Computed values

At the LAK on r2SCAN geometries level, a Zn atom (bonded to 4 O at 1.93 to 2.09 Å) (the higher in coupling of 2 such) in amorphous In-Zn-O with In:Zn = 1:2 (defect-free, quenched sample 4) (remark: such values missed their lab check; a learned potential made the glass) shows a quadrupole coupling C_Q of ⁶⁷Zn of 25.0 MHz.

At the LAK on r2SCAN geometries level, a Zn atom (bonded to 4 O; 3.86 Å from the defect) at an O vacancy (charge 0; the missing O was bonded to 2 In, 1 Ga and 1 Zn; nearest metals In at 2.3 Å, In at 2.4 Å, Zn at 2.5 Å, Ga at 3.0 Å and Zn at 3.2 Å) in amorphous In-Ga-Zn oxide (In:Ga:Zn = 2:1:3) (remark: such values missed their lab check; a learned potential made the glass) shows a quadrupole coupling C_Q of ⁶⁷Zn of -24.9 MHz.

At the r2SCAN meta-GGA level, a Zn atom (bonded to 4 O; 2.22 Å from the defect) at interstitial H (charge -1; as a hydroxyl; nearest metals Zn at 2.2 Å, Zn at 2.4 Å, Ga at 2.5 Å, Ga at 3.0 Å and Ga at 3.0 Å) in amorphous Ga-Zn-O with Ga:Zn = 1:1 (remark: such values missed their lab check; a learned potential made the glass; metals trap two of the electrons; includes a lasting rearrangement of the glass) shows a quadrupole coupling C_Q of ⁶⁷Zn of 38.0 MHz and a field-gradient asymmetry η of 0.66.

At the HSE06 on r2SCAN geometries level, a Zn atom (bonded to 4 O; 3.36 Å from the defect) at an O vacancy holding one H (charge +1; as H on metal; the missing O was bonded to 1 Ga and 2 Zn; nearest metals Ga at 1.7 Å, Zn at 2.0 Å, Zn at 2.1 Å, Ga at 3.0 Å and Zn at 3.4 Å) in amorphous Ga-Zn-O with Ga:Zn = 1:2 (remark: such values missed their lab check; a learned potential made the glass) shows a quadrupole coupling C_Q of ⁶⁷Zn of 14.3 MHz.

According to HSE06 on r2SCAN geometries, a Zn atom (bonded to 4 O; 2.39 Å from the defect) at an O vacancy holding one H (charge -1; as H on metal; the missing O was bonded to 2 Ga and 2 Zn; nearest metals Ga at 1.6 Å, Ga at 2.1 Å, Zn at 2.4 Å, Zn at 3.3 Å and Zn at 3.4 Å) in amorphous Ga-Zn-O with Ga:Zn = 2:1 (remark: such values missed their lab check; a learned potential made the glass; metals trap two of the electrons; includes a lasting rearrangement of the glass) has a quadrupole coupling C_Q of ⁶⁷Zn of -24.2 MHz.

At the r2SCAN meta-GGA level, a Zn atom (bonded to 5 O; 3.37 Å from the defect) at interstitial H (charge -1; as H on metal; nearest metals Ga at 1.6 Å, Ga at 2.7 Å, Ga at 3.2 Å, Ga at 3.2 Å and Zn at 3.4 Å) in amorphous Ga-Zn-O with Ga:Zn = 5:1 (remark: such values missed their lab check; a learned potential made the glass; usually not the lowest form at this charge; includes a lasting rearrangement of the glass) shows a quadrupole coupling C_Q of ⁶⁷Zn of 19.5 MHz and a field-gradient asymmetry η of 0.86.

According to r2SCAN meta-GGA, a Zn atom (bonded to 4 O; 3.24 Å from the defect) at an O vacancy holding two H (charge +2; as one H on metal and a hydroxyl; the missing O was bonded to 2 In and 2 Zn; nearest metals In at 1.9 Å, Zn at 2.1 Å, Zn at 2.2 Å, Ga at 3.1 Å and In at 3.2 Å) in amorphous phase of In-Ga-Zn-O with 1:1:4 cation stoichiometry (remark: such values missed their lab check; a learned potential made the glass) has a quadrupole coupling C_Q of ⁶⁷Zn of 39.2 MHz and a field-gradient asymmetry η of 0.42.

At the LAK on r2SCAN geometries level, a Zn atom (neighbours O at 1.93, 1.94, 2.09 and 2.19 Å; nearest metal Zn at 2.80 Å; 3.3 Å from the defect) at an O vacancy (charge +2; the missing O was bonded to 4 Zn; nearest metals Zn at 2.0 Å, Zn at 2.2 Å, Zn at 2.6 Å, Zn at 2.9 Å and Zn at 3.3 Å) in amorphous Ga-Zn-O with Ga:Zn = 1:5 (remark: such values missed their lab check; a learned potential made the glass; the sign means little, as η is near 1) shows a quadrupole coupling C_Q of ⁶⁷Zn of 32.4 MHz and a field-gradient asymmetry η of 0.91.

According to r2SCAN with semicore states, a Zn atom (bonded to 4 O at 1.93 to 2.05 Å) in amorphous In-Zn-O with In:Zn = 1:1 (defect-free, quenched sample 5) (remark: such values missed their lab check; a learned potential made the glass) has a quadrupole coupling C_Q of ⁶⁷Zn of 16.9 MHz.

According to r2SCAN meta-GGA, a Zn atom (bonded to 4 O; 3.21 Å from the defect) at an O vacancy holding one H (charge -1; as H on metal; the missing O was bonded to 2 In and 1 Zn; nearest metals Zn at 1.9 Å, In at 2.1 Å, In at 2.2 Å, Zn at 2.6 Å and Zn at 2.9 Å) in amorphous In-Zn-O with In:Zn = 1:3 (remark: such values missed their lab check; a learned potential made the glass; it may ionize in a larger cell; metals trap two of the electrons, and in HSE06 such forms are almost never as stable as charge +1) has a quadrupole coupling C_Q of ⁶⁷Zn of -14.3 MHz and a field-gradient asymmetry η of 0.47.

According to HSE06 on r2SCAN geometries, a Zn atom (bonded to 4 O; 3.95 Å from the defect) at an O vacancy (charge 0; the missing O was bonded to 1 In, 2 Ga and 1 Zn; nearest metals In at 1.6 Å, Ga at 2.0 Å, Zn at 2.1 Å, Ga at 2.2 Å and Zn at 3.6 Å) in amorphous In-Ga-Zn oxide (In:Ga:Zn = 1:3:2) (remark: such values missed their lab check; a learned potential made the glass) has a quadrupole coupling C_Q of ⁶⁷Zn of 40.8 MHz.

At the LAK on r2SCAN geometries level, a Zn atom (bonded to 4 O; 3.20 Å from the defect) at interstitial H (charge -1; as a hydroxyl; nearest metals In at 2.6 Å, In at 2.8 Å, In at 2.8 Å, In at 2.8 Å and In at 3.2 Å) in amorphous In-Zn-O with In:Zn = 2:1 (remark: such values missed their lab check; a learned potential made the glass; it may ionize in a larger cell; metals trap two of the electrons, and in HSE06 such forms are almost never as stable as charge +1; includes a lasting rearrangement of the glass) shows a quadrupole coupling C_Q of ⁶⁷Zn of -15.4 MHz.

At the LAK on r2SCAN geometries level, a Zn atom (neighbours O at 1.89, 1.95 and 1.95 Å; H at 1.61 Å; nearest metal In at 2.88 Å; 1.61 Å from the defect) at an O vacancy holding one H (charge -1; as H on metal; the missing O was bonded to 1 In, 1 Ga and 2 Zn; nearest metals In at 1.6 Å, Ga at 1.6 Å, Zn at 2.5 Å, Ga at 2.9 Å and Zn at 2.9 Å) in amorphous phase of In-Ga-Zn-O with 1:1:2 cation stoichiometry (remark: such values missed their lab check; a learned potential made the glass; metals trap two of the electrons, and in HSE06 such forms are almost never as stable as charge +1) shows a quadrupole coupling C_Q of ⁶⁷Zn of 15.9 MHz and a field-gradient asymmetry η of 0.58.

According to HSE06 on r2SCAN geometries, a Zn atom (bonded to 4 O; 3.83 Å from the defect) at interstitial H (charge +1; as a hydroxyl; nearest metals Zn at 2.4 Å, Ga at 2.6 Å, Zn at 2.6 Å, Zn at 2.7 Å and In at 2.8 Å) in amorphous phase of In-Ga-Zn-O with 5:1:6 cation stoichiometry (remark: such values missed their lab check; a learned potential made the glass) has a quadrupole coupling C_Q of ⁶⁷Zn of 10.2 MHz.

According to LAK on r2SCAN geometries, a Zn atom (neighbours O at 1.96, 2.02, 2.03 and 2.29 Å; H at 1.84 Å; nearest metal Ga at 2.88 Å; 1.77 Å from the defect) at an O vacancy holding one H (charge +1; as H on metal; the missing O was bonded to 1 In, 2 Ga and 1 Zn; nearest metals Ga at 1.8 Å, Zn at 1.8 Å, In at 2.2 Å, Ga at 2.9 Å and In at 3.7 Å) in amorphous phase of In-Ga-Zn-O with 2:1:1 cation stoichiometry (remark: such values missed their lab check; a learned potential made the glass) has a quadrupole coupling C_Q of ⁶⁷Zn of 21.5 MHz and a field-gradient asymmetry η of 0.65.

At the r2SCAN meta-GGA level, a Zn atom (bonded to 5 O; 2.83 Å from the defect) at two interstitial H from a split H2 (charge 0; as one H on metal and a hydroxyl; the metals nearest to either H are Zn at 1.6 Å, In at 2.7 Å, In at 2.8 Å, Zn at 2.8 Å and In at 3.1 Å) in amorphous phase of In-Ga-Zn-O with 2:1:2 cation stoichiometry (remark: such values missed their lab check; a learned potential made the glass) shows a quadrupole coupling C_Q of ⁶⁷Zn of 20.3 MHz and a field-gradient asymmetry η of 0.78.

According to r2SCAN with semicore states, a Zn atom (bonded to 5 O at 1.98 to 2.35 Å) in amorphous phase of In-Ga-Zn-O with 1:3:6 cation stoichiometry (defect-free, quenched sample 5) (remark: such values missed their lab check; a learned potential made the glass) has a quadrupole coupling C_Q of ⁶⁷Zn of 34.7 MHz.

At the HSE06 on r2SCAN geometries level, a Zn atom (neighbours O at 1.89, 1.98 and 2.02 Å; H at 1.69 Å; nearest metal In at 2.88 Å; 1.69 Å from the defect) at interstitial H (charge -1; as H on metal; nearest metals Zn at 1.7 Å, In at 2.0 Å, Zn at 2.5 Å, Zn at 3.2 Å and In at 3.3 Å) in amorphous In-Zn-O with In:Zn = 5:1 (remark: such values missed their lab check; a learned potential made the glass; usually not the lowest form at this charge) shows a quadrupole coupling C_Q of ⁶⁷Zn of 14.8 MHz and a field-gradient asymmetry η of 0.85.

At the HSE06 on r2SCAN geometries level, a Zn atom (bonded to 4 O; 3.33 Å from the defect) at an O vacancy (charge 0; the missing O was bonded to 4 Zn; nearest metals Zn at 1.7 Å, Zn at 1.8 Å, Zn at 1.9 Å, Zn at 2.1 Å and Zn at 3.2 Å) in amorphous In-Zn oxide (In:Zn = 1:5) (remark: such values missed their lab check; a learned potential made the glass; it may ionize in a larger cell) shows a quadrupole coupling C_Q of ⁶⁷Zn of 33.7 MHz.

At the HSE06 on r2SCAN geometries level, a Zn atom (bonded to 4 O; 3.70 Å from the defect) at interstitial H (charge -1; as H on metal; nearest metals In at 1.8 Å, Zn at 1.9 Å, Ga at 2.3 Å, In at 2.6 Å and In at 3.5 Å) in amorphous phase of In-Ga-Zn-O with 2:3:1 cation stoichiometry (remark: such values missed their lab check; a learned potential made the glass; usually not the lowest form at this charge; includes a lasting rearrangement of the glass) shows a quadrupole coupling C_Q of ⁶⁷Zn of -14.5 MHz.

At the HSE06 on r2SCAN geometries level, a Zn atom (bonded to 4 O; 2.20 Å from the defect) at an O vacancy (charge +2; the missing O was bonded to 1 In, 2 Ga and 1 Zn; nearest metals Zn at 2.2 Å, Ga at 2.3 Å, Ga at 2.4 Å, In at 2.5 Å and Zn at 3.4 Å) in amorphous phase of In-Ga-Zn-O with 3:1:2 cation stoichiometry (remark: such values missed their lab check; a learned potential made the glass) shows a quadrupole coupling C_Q of ⁶⁷Zn of 35.5 MHz.

At the LAK on r2SCAN geometries level, a Zn atom (bonded to 4 O; 3.32 Å from the defect) at an O vacancy (charge +2; the missing O was bonded to 2 In and 1 Ga; nearest metals Ga at 2.1 Å, In at 2.2 Å, In at 2.3 Å, In at 3.2 Å and Zn at 3.3 Å) in amorphous phase of In-Ga-Zn-O with 3:1:1 cation stoichiometry (remark: such values missed their lab check; a learned potential made the glass; includes a lasting rearrangement of the glass) shows a quadrupole coupling C_Q of ⁶⁷Zn of 28.0 MHz.

At the LAK on r2SCAN geometries level, a Zn atom (bonded to 4 O at 1.90 to 2.12 Å) in amorphous phase of In-Ga-Zn-O with 3:2:1 cation stoichiometry (defect-free, quenched sample 4) (remark: such values missed their lab check; a learned potential made the glass) shows a quadrupole coupling C_Q of ⁶⁷Zn of 26.9 MHz.